* SnPt2STe2Se3 [Cm]: HSE06+D3(BJ) (remark: doubtful: it includes the strain energy of another functional's geometry) mixing energy relative to SnPt$_{2}$SSe$_{5}$ and SnPt$_{2}$STe$_{5}$ in the Cm structure 10.38 meV per atom